Computed values

We ran r2SCAN meta-GGA on LaCoAl4Si2 (P4/mmm, #123) and found that its reflectance (λ = 450 nm) is 54 %, its reflectance (λ = 550 nm) is 53 %, its reflectance (λ = 633 nm) is 55 % and its reflectance (λ = 650 nm) is 55 %.